Simulation summary

Within r2SCAN meta-GGA, La<sub>2</sub>Ir<sub>3</sub>AgSn<sub>4</sub> in No. 115 is found to have a La 5d electron count per atom (filled states) of 2.1, an occupied La 5d band center relative to the Fermi level of -2.32 eV, a La 4f electron count per atom (filled states) of 0.2, an occupied La 4f band center relative to the Fermi level of -1.65 eV, an Ir 5d electron count per atom (filled states) of 8.2 and an occupied Ir 5d band center relative to the Fermi level of -2.42 eV. Pd<sub>2</sub>InBi in No. 57 was studied in r2SCAN meta-GGA, where its Bi 6s electron count per atom (filled states) equals 1.8, its occupied Bi 6s band center relative to the Fermi level equals -11.04 eV, its Bi 6p electron count per atom (filled states) equals 3.1 and its occupied Bi 6p band center relative to the Fermi level equals -3.23 eV. ordered Cs<sub>0.375</sub>Rb<sub>0.625</sub>H in No. 166 was studied in r2SCAN+rVV10, where its Cs 5p electron count per atom (filled states) equals 6.0, its Cs 5p-band center vs. VBM (occupied states) equals -8.39 eV, its Rb 4p electron count per atom (filled states) equals 6.0, its Rb 4p-band center vs. VBM (occupied states) equals -10.78 eV, its H 1s electron count per atom (filled states) equals 1.6 and its H 1s-band center vs. VBM (occupied states) equals -0.69 eV. Within r2SCAN+rVV10, La<sub>2</sub>YbSe<sub>4</sub> in No. 122 is found to have a Se 4p electron count per atom (filled states) of 4.5 and a Se 4p-band center vs. VBM (occupied states) of -3.72 eV. Within r2SCAN+rVV10, BaTiTe<sub>3</sub> in No. 20 is found to have a Ba 5p electron count per atom (filled states) of 6.0, an occupied Ba 5p band center relative to the Fermi level of -14.10 eV, a Ti 3d electron count per atom (filled states) of 2.8, an occupied Ti 3d band center relative to the Fermi level of -2.29 eV, a Te 5s electron count per atom (filled states) of 1.8 and an occupied Te 5s band center relative to the Fermi level of -10.99 eV. huntite-type YbAl<sub>3</sub>(BO<sub>3</sub>)<sub>4</sub> was studied in r2SCAN meta-GGA, where its Yb 5d electron count per atom (filled states) equals 1.0, its Yb 5d-band center vs. VBM (occupied states) equals -3.32 eV, its Yb 4f electron count per atom (filled states) equals 13, its Yb 4f-band center vs. VBM (occupied states) equals -1.75 eV, its Al 3p electron count per atom (filled states) equals 0.7 and its Al 3p-band center vs. VBM (occupied states) equals -4.51 eV. Within r2SCAN meta-GGA, La<sub>2</sub>Co<sub>2</sub>Si in No. 15 is found to have a Si 3p electron count per atom (filled states) of 2.9 and an occupied Si 3p band center relative to the Fermi level of -3.11 eV. Ag2InSbS4 in Pmn21 was studied in r2SCAN+rVV10, where its Ag 4d electron count per atom (filled states) equals 9.8, its Ag 4d-band center vs. VBM (occupied states) equals -2.95 eV, its In 5s electron count per atom (filled states) equals 1.0, its In 5s-band center vs. VBM (occupied states) equals -6.71 eV, its In 5p electron count per atom (filled states) equals 1.6 and its Sb 5s electron count per atom (filled states) equals 1.8. Within r2SCAN+rVV10, Y2NBr2Cl in C2/m is found to have a Cl 3p electron count per atom (filled states) of 5.4 and a Cl 3p-band center vs. VBM (occupied states) of -3.74 eV. Mn4OF6 in P42/nmc was studied in r2SCAN+U, where its Mn 3d electron count per atom (filled states) equals 5.1, its Mn 3d-band center vs. VBM (occupied states) equals -2.21 eV, its O 2p electron count per atom (filled states) equals 5.3, its O 2p-band center vs. VBM (occupied states) equals -3.02 eV, its F 2p electron count per atom (filled states) equals 5.7 and its F 2p-band center vs. VBM (occupied states) equals -4.96 eV. AgAl(SeO4)2 in P-3 was studied in r2SCAN meta-GGA, where its O 2p electron count per atom (filled states) equals 4.9 and its O 2p-band center vs. VBM (occupied states) equals -3.02 eV. Within r2SCAN meta-GGA, Ba<sub>2</sub>Mg<sub>4</sub>InSn<sub>3</sub> in No. 115 is found to have a Ba 5p electron count per atom (filled states) of 6.0, an occupied Ba 5p band center relative to the Fermi level of -13.86 eV, an In 5s electron count per atom (filled states) of 1.6, an occupied In 5s band center relative to the Fermi level of -5.08 eV, an In 5p electron count per atom (filled states) of 2.8 and an occupied In 5p band center relative to the Fermi level of -1.91 eV.